First-principles data

Formula & Case & Functional & Rise of the Re (at 167.72 fs) [Å] & Rise of the Re (at 215.72 fs) [Å] & Rise of the Re (at 275.72 fs) [Å] \\
\hline
bare Re(0001) surface & recoil ejection of Re from the surface, outermost rhenium atom, bonded to 9 Re neighbors in the surface, launched outward along the normal with 11.34 eV, 0.79 nm² surface cell at 0 K, one trajectory & r²SCAN molecular dynamics & 3.55 & 4.03 & 4.53 \\